Simulation summary

1. calcium manganese zinc phosphide CaMnZnP₂ [P3m1]: r2SCAN magnetization M 0.00 Bohr magnetons per atom
2. cesium gold fluoride CsAu₂F₇ [C2]: r2SCAN magnetization M 0.00 Bohr magnetons per atom
3. Tl₂(C₃H₆)(B₁₂H₁₂) [P3]: r²SCAN+rVV10 magnetization M 0.00 Bohr magnetons per atom
4. intermetallic Yb₂ReOs₃ [P6₃/mmc]: PBEsol magnetization M 0.00 Bohr magnetons per atom
5. Nb2CuC [P63/mmc]: r2SCAN magnetization M 0.00 Bohr magnetons per atom
6. BrCLa₂ [P3̄m1]: r2SCAN magnetization M 0.16 Bohr magnetons per atom
7. Se [P3̄m1]: r²SCAN+D4 magnetization M 0.00 Bohr magnetons per atom
8. LaH3 [P63cm]: r2SCAN magnetization M 0.00 Bohr magnetons per atom
9. cesium magnesium chloride Cs₃Mg₂Cl₇ [I4/mmm]: r²SCAN+rVV10 magnetization M 0.00 Bohr magnetons per atom
10. Cr₂F₃Li₇O₆ [C2/m]: r2SCAN magnetization M 0.00 Bohr magnetons per atom
11. lithium nickel iron oxide LiNi₂FeO₆ [R3̄]: r²SCAN+U (remark: the magnetic order is undecided) magnetization M 0.00 Bohr magnetons per atom
12. intermetallic TiAu₂Zn [Fm3̄m]: PBE magnetization M 0.00 Bohr magnetons per atom
13. ScP [P-6m2]: r2SCAN magnetization M 0.00 Bohr magnetons per atom
14. potassium rhenium oxide K₅ReO₆ [C2/m]: r2SCAN magnetization M 0.00 Bohr magnetons per atom
15. AsCd₃ClSe [Cm]: r2SCAN magnetization M 0.00 Bohr magnetons per atom
16. lithium boride Li₃B₂ [P6₃/mmc]: r²SCAN+rVV10 magnetization M 0.00 Bohr magnetons per atom
17. sodium thallium sulfide NaTlS [R3̄m]: r2SCAN magnetization M 0.00 Bohr magnetons per atom
18. Rh3PbSn2 [P6/mmm]: r2SCAN magnetization M 0.00 Bohr magnetons per atom
19. intermetallic TmNi₄In [F4̄3m]: r2SCAN (remark: 4f moments left out) magnetization M 0.00 Bohr magnetons per atom
20. BCTh [C2/m]: r²SCAN+rVV10 magnetization M 0.00 Bohr magnetons per atom
21. Br₃I₃Na [P1̄]: r²SCAN+rVV10 magnetization M 0.00 Bohr magnetons per atom
22. zirconium copper silicide ZrCuSi₂ [P4/nmm]: r2SCAN magnetization M 0.00 Bohr magnetons per atom
23. LuYS3 [Pnma]: r2SCAN magnetization M 0.00 Bohr magnetons per atom
24. copper vanadium oxide CuVO₃ [Fmmm]: r²SCAN+rVV10 magnetization M 0.00 Bohr magnetons per atom
25. intermetallic LaLuSc₄Ru₂ [Cm]: r2SCAN (remark: the magnetic order is undecided) magnetization M 0.04 Bohr magnetons per atom
26. Mn2RuRh [Fm-3m]: r2SCAN magnetization M 0.00 Bohr magnetons per atom
27. lithium palladium hydride Li₄PdH₄ [Cmcm]: r2SCAN magnetization M 0.00 Bohr magnetons per atom
28. YB6 [Pm-3m]: r2SCAN magnetization M 0.00 Bohr magnetons per atom
29. Ti2AlO [R-3m]: r2SCAN magnetization M 0.00 Bohr magnetons per atom
30. ThPtHg2 [F-43m]: r2SCAN magnetization M 0.00 Bohr magnetons per atom
31. BiLaSi [Cmcm]: r²SCAN+rVV10 magnetization M 0.00 Bohr magnetons per atom
32. cesium zinc niobium telluride CsZnNbTe₄ [I4̄]: r2SCAN magnetization M 0.00 Bohr magnetons per atom